HSE06 gives C on O's site next to a vacancy of O in beta-Ga2O3 in C2/m (on the O site with 4 Ga neighbours at a mean 2.01 Å and the O site with 3 Ga neighbours at a mean 1.87 Å, net spin 0 μB at charge +2 and 1 μB at charge +1, in a metastable form at charge +1) (remark: one charge is never the lowest (negative U); one vibration describes it poorly; from an extrapolated curve; such barriers missed their lab check, and real ones can be far lower) a classical electron capture barrier at charge +2 from the configuration coordinate diagram of 0.37 eV and a nonradiative electron capture barrier in the Marcus approximation, charge state +2 before capture of 0.20 eV.
HSE06 predicts that In on Hf's site next to interstitial H in monoclinic HfO2 in P21/c (net spin 1 μB at charge -1 and 0 μB at charge -2, in a metastable form at charge -2) (remark: one charge is never the lowest (negative U); a lower electronic state was found; the pair isn't bound at some charges; one charge would lose its carrier to a band; such barriers missed their lab check, and real ones can be far lower) has a classical electron capture barrier at charge -1 from the configuration coordinate diagram of 0.20 eV and a nonradiative electron capture barrier in the Marcus approximation, charge state -1 before capture of 0.19 eV.